## SiO2(101) surface (α-cristobalite) bearing 4.9 OH/nm² as single silanols, reaction O-CrO2Cl* + H2O → O-CrO2(OH)* + HCl (co-reactant's ligand exchange; following O-H* + CrO2Cl2 → O-CrO2Cl* + HCl; the grafted Cr is bonded to one O of the surface), 1.63 nm² cell
r2SCAN+rVV10 results
zero-point correction to Ea from the adsorbed state: -0.03 eV
zero-point energy correction to the transition-state energy relative to the separated reactants: 0.08 eV
zero-point vibrational contribution to ΔE_ads in the pre-reaction state: 0.11 eV
ZPE correction to the reaction energy, separated reactants → separated products: -0.05 eV